| crystal | symmetry | theory | formation energy [eV per atom] |
|---|---|---|---|
| B4W2Zr | Immm | r²SCAN | -0.62 |